crystal  symmetry  system  functional  remark  E_surf [J/m²]
Ga3RhSc  Pm-3m  (111) surface plane  r2SCAN meta-GGA  -  1.41
Cu2AgSbS4  I-42m  (213) surface plane  r2SCAN+rVV10  -  0.51
CdCu2GeTe3Se  Cm  (021) surface plane  r2SCAN+rVV10  may be polar  0.52
SnMg3Cs2P4  Cm  (010) surface plane  r2SCAN meta-GGA  -  0.53